DFT results

| formula | symmetry | theory | ΔHf [eV atom⁻¹] |
|---|---|---|---|
| ThNp3S4 | No. 65 | r2SCAN | -2.1 |
| NaAg2TcCl8 | No. 10 | r2SCAN+rVV10 | -1.0 |
| CaCrF5 | No. 71 | r2SCAN+U | -3.5 |
| K2Sb2(SO4)F6 | No. 14 | r2SCAN | -2.3 |
| C15H19AuClN3O | No. 4 | r2SCAN+rVV10 | -0.1 |
| Mg2Bi | P4/nmm | r2SCAN+rVV10 | -0.2 |
| YAuZn2Al | No. 44 | r2SCAN | -0.6 |
| FrScPo2 | No. 194 | r2SCAN+rVV10 | -1.2 |
| CdNiGa4O8 | No. 160 | r2SCAN+U | -1.9 |
| CsRbPb2As2 | No. 156 | r2SCAN+rVV10 | -0.5 |
| TiTa3V8 | No. 156 | r2SCAN | -0.1 |
| Sm3WO6(BO3) | No. 173 | r2SCAN | -3.3 |
| Y4CuSe2S | No. 10 | r2SCAN | -1.6 |
| La2MgPd3Ge4 | No. 115 | r2SCAN | -0.8 |
| ScMg3Zr2 | No. 12 | r2SCAN | 0.0 |
| Ba2Rh2Zn | No. 71 | r2SCAN | -0.3 |
| Pd2Se3 | Pbcn | r2SCAN | -0.3 |
| ZnBeSe2 | No. 160 | r2SCAN | -0.9 |
| LiNiSnO4 | No. 74 | r2SCAN+U | -1.7 |
| La6Pt2In | C2/m | r2SCAN | -0.7 |
| SrNiIrZn | No. 160 | r2SCAN | -0.3 |
| RbCuCl2F | I4/mcm | r2SCAN+U | -1.7 |
| La2CuZn3 | No. 69 | r2SCAN | -0.3 |
| In3Sb | No. 194 | r2SCAN+rVV10 | 0.0 |
| Pt3AuO6 | No. 65 | r2SCAN | -0.5 |
| Sn3SbAs2 | No. 42 | r2SCAN+rVV10 | 0.0 |
| Li8PbSn2 | No. 166 | r2SCAN | -0.4 |
| potassium dichloroargentate | No. 14 | r2SCAN+rVV10 | -1.5 |
| Ag7BiSe6 | No. 146 | r2SCAN | -0.1 |
| Ba5Zr2N6 | No. 2 | r2SCAN | -1.2 |
| Sr2HgAs2 | No. 36 | r2SCAN+rVV10 | -1.1 |
| KLiNpCl6 | No. 163 | r2SCAN+rVV10 | -2.2 |